Computed values

Q: What does PET-MAD-S 1.6 (machine-learned potential) give for TaNbC2 (No. 156)?
A: The elastic modulus C44 is 188.1 GPa, the isotropic Poisson ratio (VRH) is 0.268, the longitudinal sound speed in the polycrystalline material is 6.120 km/s, the polycrystalline shear wave velocity is 3.447 km/s and the Debye temperature ΘD from the average sound velocity is 509.9 K.